DFT results

r2SCAN+rVV10 run on SiO2(101) (α-cristobalite) with a surface hydroxyl density of 4.9 nm⁻² in the form of single silanols, etch step (*NH)3SiF + HF(g) → (*NH)2SiF2 + *NH2 (HF breaking the Si-N back bond; NH in place of three of the site's O neighbours), 1.63 nm² surface cell (remark: this method missed its lab check on barriers) finished: activation barrier (from the adsorbed state) = 1.07 eV, transition-state energy (relative to the separated reactants) = 0.39 eV, reverse barrier = 1.00 eV
r2SCAN+rVV10 run on clean Si(001)-2×1, strained by −1.5% in its plane, reaction Si2H6(g) → Si2H5* + H* (dissociative adsorption) at the two atoms of one dimer (bare Si and bare Si), 2.29 nm² cell (remark: this method missed its lab check on barriers) finished: activation barrier (from the adsorbed state) = 0.18 eV, transition-state energy (relative to the separated reactants) = -0.45 eV, reverse barrier = 2.06 eV, overall barrier (largest rise from any state to a later one) = 0.18 eV
r2SCAN+rVV10 run on β-Si3N4(0001) with 6.0 NH2 and 6.0 NH per nm², etch step (*N)2ZrF2 + H2O(g) → (*N)ZrF2(OH) + *NH (H2O breaking the Zr-N back bond; once the site has reacted with 1 HF; Zr in place of the reacting Si atom; the site also has a dative bond to *NH; the site also has a dative bond to *NH2), 1.50 nm² cell (remark: this method missed its lab check on barriers) finished: activation barrier (from the adsorbed state) = 1.32 eV, transition-state energy (relative to the separated reactants) = 0.64 eV, reverse barrier = 1.34 eV
RPBE//r2SCAN+rVV10 run on clean Si(001)-2×1, with one Ge atom in the nearest like top site that isn't bonded to the site, reaction AsH3(g) → AsH2* + H* (dissociative adsorption) at the two atoms of one dimer (bare Si and bare Si), 2.36 nm² cell (remark: r2SCAN+rVV10 missed its lab check on barriers) finished: activation barrier (from the adsorbed state) = 0.53 eV, transition-state energy (relative to the separated reactants) = 0.14 eV, reverse barrier = 1.98 eV